Calculated properties

We ran r2SCAN on Rh$_{2}$SrP$_{2}$(001) (I4/mmm, no. 139) (terminated by half a plane of Sr, with P beneath) and found that its mean tensile surface stress (τ$_{11}$ + τ$_{22}$)/2 is 0.9 N/m.